crystal, space group, functional, formation energy from the elements [eV per atom]
Bi, C2/c, r2SCAN+rVV10, 0.1
ZrHf3K2O9, C2/m, DFT (r2SCAN), -3.3
PdTa4Si, P4/mcc, DFT (r2SCAN), -0.3
CrRbCl3, Pm-3m, r2SCAN+rVV10, -1.9